Calculated properties

Task: estimate the r2SCAN result for LaCu2Al5 (Immm).
Answer: density 4.75 g/cm3, decomposition energy (negative if stable) -18 meV per atom, cohesion energy 4.13 eV per atom and electronic density of states at the Fermi level N(EF) 0.29 per eV per atom